At the HSE06 level, CsTlHfF₆ (P3m1) shows a computed band gap E_g of 7.23 eV.

At the r²SCAN level, Nb₂Co₄InGa (R-3m) shows a net magnetic moment μ of 0.50 Bohr magnetons per atom.